First-principles data

abstraction Sn(CH3)4(g) + F(g) → Sn(CH2)(CH3)3(g) + HF(g); ωB97M-V//ωB97X-D3(BJ); heat of reaction ΔH at 298 K: -130.8 kJ mol⁻¹; reaction Gibbs free energy (T = 100 °C, p = 1 bar): -149.2 kJ mol⁻¹; reaction Gibbs free energy (T = 200 °C, p = 1 bar): -154.2 kJ mol⁻¹; reaction Gibbs free energy (T = 300 °C, p = 1 bar): -159.1 kJ mol⁻¹; reaction Gibbs free energy (T = 400 °C, p = 1 bar): -164.1 kJ mol⁻¹
gas-phase reaction IrF6 + H2O2 → Ir(OOH)F5 + HF; ωB97M-V//ωB97X-D3(BJ) (remark: this method missed its lab check on transition metals' reaction enthalpies; spin-contaminated; strong spin-orbit coupling is left out); heat of reaction ΔH at 298 K: -99.8 kJ mol⁻¹; reaction Gibbs free energy (T = 100 °C, p = 1 bar): -96.5 kJ mol⁻¹; reaction Gibbs free energy (T = 200 °C, p = 1 bar): -95.6 kJ mol⁻¹; reaction Gibbs free energy (T = 300 °C, p = 1 bar): -94.8 kJ mol⁻¹; reaction Gibbs free energy (T = 400 °C, p = 1 bar): -94.1 kJ mol⁻¹
gas-phase reaction NiCl2 + SiH4 → NiHCl + SiH3Cl; CCSD(T)//PBE0-D3(BJ) (remark: not checked against measurements; the program warned about an electronic state; a large T1 diagnostic); heat of reaction at 298 K (ΔH, negative if exothermic): 65.6 kJ mol⁻¹
gas-phase reaction CH3CH2NH2 → C2H5 + NH2; RPBE//PBE0-D3(BJ) (remark: not checked against measurements); ΔH_rxn at 298 K: 317.5 kJ mol⁻¹
gas-phase reaction SnCl3F + HF → SnCl2F2 + HCl; ωB97M-V//ωB97X-D3(BJ); heat of reaction ΔH at 298 K: 30.9 kJ mol⁻¹; reaction Gibbs free energy (T = 100 °C, p = 1 bar): 28.1 kJ mol⁻¹; reaction Gibbs free energy (T = 200 °C, p = 1 bar): 27.3 kJ mol⁻¹; reaction Gibbs free energy (T = 300 °C, p = 1 bar): 26.4 kJ mol⁻¹; reaction Gibbs free energy (T = 400 °C, p = 1 bar): 25.6 kJ mol⁻¹
gas-phase abstraction from the antimony complex Sb(N(CH3)2)3 by Cl, yielding Sb(CH3NCH2)(N(CH3)2)2 and HCl; ωB97M-V//ωB97X-D3(BJ); heat of reaction ΔH at 298 K: -56.7 kJ mol⁻¹; reaction Gibbs free energy (T = 100 °C, p = 1 bar): -70.4 kJ mol⁻¹; reaction Gibbs free energy (T = 200 °C, p = 1 bar): -74.3 kJ mol⁻¹; reaction Gibbs free energy (T = 300 °C, p = 1 bar): -78.4 kJ mol⁻¹; reaction Gibbs free energy (T = 400 °C, p = 1 bar): -82.5 kJ mol⁻¹
gas-phase reaction Ru(OH)Cl(CO)3 + H2O → Ru(OH)2(CO)3 + HCl; PBE0-D3(BJ)//ωB97X-D3(BJ) (remark: the same calculation in ωB97M-V missed its lab check on transition metals' reaction enthalpies); heat of reaction ΔH at 298 K: 89.2 kJ mol⁻¹
gas-phase protolytic ligand exchange between ScBr3 and CH3C(O)OH forming Sc(CH3C(O)O)Br2 and HBr; PW6B95-D3(BJ)//ωB97X-D3(BJ) (remark: the same calculation in ωB97M-V missed its lab check on transition metals' reaction enthalpies); heat of reaction ΔH at 298 K: -65.6 kJ mol⁻¹
reaction AlH(CH3)2 + CH3CH(CH3)OH → AlH(CH3CH(CH3)O)(CH3) + CH4 in the gas phase; r2SCAN-D4//ωB97X-D3(BJ); heat of reaction ΔH at 298 K: -149.9 kJ mol⁻¹
the gas-phase ligand exchange MoO2(acac)2 + Al(CH3)3 → MoO2(acac)(CH3) + Al(acac)(CH3)2, acac: acetylacetonate; PW6B95-D3(BJ)//ωB97X-D3(BJ) (remark: not checked against measurements); heat of reaction ΔH at 298 K: -132.8 kJ mol⁻¹
gas-phase reaction Zr(OH)F3 + H2O → Zr(OH)2F2 + HF; ωB97M-V//ωB97X-D3(BJ) (remark: this method missed its lab check on transition metals' reaction enthalpies); heat of reaction ΔH at 298 K: 45.7 kJ mol⁻¹; reaction Gibbs free energy (T = 100 °C, p = 1 bar): 44.5 kJ mol⁻¹; reaction Gibbs free energy (T = 200 °C, p = 1 bar): 43.9 kJ mol⁻¹; reaction Gibbs free energy (T = 300 °C, p = 1 bar): 43.0 kJ mol⁻¹; reaction Gibbs free energy (T = 400 °C, p = 1 bar): 42.0 kJ mol⁻¹
vapor-phase conversion of CuCl and GeH4 into CuH and GeH3Cl by exchange of ligands; PBE0-D3(BJ)//ωB97X-D3(BJ) (remark: not checked against measurements); heat of reaction ΔH at 298 K: 51.7 kJ mol⁻¹
homogeneous gas reaction IrCl(CO)3 + SiH3 → Ir(CO)3 + SiH3Cl (abstraction route); ωB97M-V//ωB97X-D3(BJ) (remark: this method missed its lab check on transition metals' reaction enthalpies; strong spin-orbit coupling is left out); heat of reaction ΔH at 298 K: -70.5 kJ mol⁻¹; reaction Gibbs free energy (T = 100 °C, p = 1 bar): -73.9 kJ mol⁻¹; reaction Gibbs free energy (T = 200 °C, p = 1 bar): -75.0 kJ mol⁻¹; reaction Gibbs free energy (T = 300 °C, p = 1 bar): -76.1 kJ mol⁻¹; reaction Gibbs free energy (T = 400 °C, p = 1 bar): -77.1 kJ mol⁻¹
gas-phase reaction of Sb(N(CH3)2)3 with HI to form Sb(N(CH3)2)2I and HN(CH3)2; PBE0-D3(BJ)//ωB97X-D3(BJ); heat of reaction ΔH at 298 K: -107.2 kJ mol⁻¹
gas-phase reaction HfCpCl3 + Si(OH)(OSiH3)3 → Hf(OH)Cl3 + Si(OSiH3)3(cyclo[CHCHCHCHCH]), second reactant: a molecular model of a lone silanol; surface modeled: silica; PW6B95-D3(BJ)//ωB97X-D3(BJ) (remark: not checked against measurements); heat of reaction ΔH at 298 K: 116.5 kJ mol⁻¹
the gas-phase protolysis WOCl4 + CH3CH(CH3)OH → WO(CH3CH(CH3)O)Cl3 + HCl; ωB97M-V//ωB97X-D3(BJ) (remark: this method missed its lab check on transition metals' reaction enthalpies); heat of reaction ΔH at 298 K: -42.7 kJ mol⁻¹; reaction Gibbs free energy (T = 100 °C, p = 1 bar): -32.5 kJ mol⁻¹; reaction Gibbs free energy (T = 200 °C, p = 1 bar): -29.2 kJ mol⁻¹; reaction Gibbs free energy (T = 300 °C, p = 1 bar): -25.8 kJ mol⁻¹; reaction Gibbs free energy (T = 400 °C, p = 1 bar): -22.4 kJ mol⁻¹
gas-phase protolytic ligand exchange between ScBr3 and (CH3)3CNH2 forming Sc((CH3)3CNH)Br2 and HBr; PBE0-D3(BJ)//ωB97X-D3(BJ) (remark: the same calculation in ωB97M-V missed its lab check on transition metals' reaction enthalpies); heat of reaction ΔH at 298 K: 81.0 kJ mol⁻¹
gas-phase reaction Zr(CH3O)2Cl2 + CH3OH → Zr(CH3O)3Cl + HCl; ωB97M-V//ωB97X-D3(BJ) (remark: this method missed its lab check on transition metals' reaction enthalpies); heat of reaction ΔH at 298 K: 22.1 kJ mol⁻¹; reaction Gibbs free energy (T = 100 °C, p = 1 bar): 27.8 kJ mol⁻¹; reaction Gibbs free energy (T = 200 °C, p = 1 bar): 30.1 kJ mol⁻¹; reaction Gibbs free energy (T = 300 °C, p = 1 bar): 32.4 kJ mol⁻¹; reaction Gibbs free energy (T = 400 °C, p = 1 bar): 34.7 kJ mol⁻¹
gas-phase protolytic ligand exchange between ZrF4 and (CH3)2NNH2 forming Zr(CH3N(CH3)NH)F3 and HF; PW6B95-D3(BJ)//ωB97X-D3(BJ) (remark: the same calculation in ωB97M-V missed its lab check on transition metals' reaction enthalpies); heat of reaction ΔH at 298 K: 48.2 kJ mol⁻¹
gas-phase reaction MoOF4 + SiH(NH2)3 → MoH(OSi(NH2)3)F4, second reactant: a molecular model of a hydride on nitride; surface modeled: silicon nitride; PW6B95-D3(BJ)//ωB97X-D3(BJ) (remark: not checked against measurements; the new group bends back onto the metal, which a surface may not allow); heat of reaction ΔH at 298 K: -43.6 kJ mol⁻¹
vapor-phase conversion of ZrH3Cl and SiH4 into ZrH4 and SiH3Cl by exchange of ligands; ωB97M-V//ωB97X-D3(BJ) (remark: not checked against measurements); heat of reaction ΔH at 298 K: 134.9 kJ mol⁻¹; reaction Gibbs free energy (T = 100 °C, p = 1 bar): 135.4 kJ mol⁻¹; reaction Gibbs free energy (T = 200 °C, p = 1 bar): 135.5 kJ mol⁻¹; reaction Gibbs free energy (T = 300 °C, p = 1 bar): 135.6 kJ mol⁻¹; reaction Gibbs free energy (T = 400 °C, p = 1 bar): 135.7 kJ mol⁻¹
homogeneous gas reaction SiCl(CH3)3 + SiCl3 → Si(CH3)3 + SiCl4 (abstraction route); CCSD(T)//ωB97X-D3(BJ); heat of reaction ΔH at 298 K: 34.3 kJ mol⁻¹
gas-phase abstraction Mo((CH3)3CN)2(N(CH3)2)2 + CH3 → Mo(CH3C(CH2)(CH3)N)((CH3)3CN)(N(CH3)2)2 + CH4; r2SCAN-D4//ωB97X-D3(BJ) (remark: the same calculation in ωB97M-V missed its lab check on transition metals' reaction enthalpies; a species has a lower, rearranged form); heat of reaction ΔH at 298 K: -12.5 kJ mol⁻¹
gas-phase addition Mo((CH3)3CN)2(N(CH3)2)2 + BH3 → MoH(BH2NC(CH3)3)((CH3)3CN)(N(CH3)2)2; r2SCAN-D4//ωB97X-D3(BJ) (remark: not checked against measurements; a species has a lower, rearranged form); heat of reaction ΔH at 298 K: -93.3 kJ mol⁻¹